First-principles data

At the BEEF-vdW level, the (110) facet of Ag1 Cu3 (space group P4/mmm, no. 123) (11.4 Å film) shows a work function Φ of 4.53 eV.

At the optB88-vdW level, ZrSnSe4 (space group Pmn21) shows an atomic volume of 27.1 A^3/atom.

According to DFT-r2SCAN, Ga3 In1 La4 Zn8 (space group Fmm2, no. 42) has an average distance from Ga to its 4 nearest neighbors of 2.674 Å.

According to BEEF-vdW, tantalum replacing hafnium in Hf2 Nb1 Si8 Ti1 (space group C222, no. 21) (1 in 8) (remark: doubtful: it includes the strain energy of another functional's geometry) has a substitutional energy of 0.03 eV.

At the DFT-HSE06 level, zinc replacing germanium in Ga1 Ge1 Ir2 Sr2 (space group P4mm, no. 99) (1 in 4) shows an average DOS within approximately ±0.4 eV of the Fermi level of 0.341 states/eV per atom.

At the DFT (LDA) level, lead replacing thallium in Te1 Tl1 (space group C2/c, no. 15) (1 in 16) (remark: doubtful: it includes the strain energy of another functional's geometry) shows a substitutional energy of -0.07 eV.

According to AM05, Hf1 O1 Zn1 Zr2 (space group Cmc2_1, no. 36) has an average DOS within approximately ±0.4 eV of the Fermi level of 0.680 states/eV per atom.

According to DFT-HSE06, a neutral vacancy on the zirconium sublattice in C3 Hf2 Zr1 (space group P-3m1, no. 164) (36-atom cell, from the pure elements) (remark: doubtful: it includes the strain energy of another functional's geometry) has a defect formation enthalpy ΔHf of 10.88 eV.